Computed values

Crystal; Symmetry; Theory; Remark; Theoretical minimum vertical band gap [eV]; expt.
Ru2Ge3 (ruthenium germanide); R-3c, rhombohedral; M11; doubtful; 5.397; Ru2Ge3 (high-temperature, P-4c2): band gap 0.34 eV (thermal gap)
PbCl2F; I4/mmm, tetragonal; evGW@r2SCAN; -; 3.572; -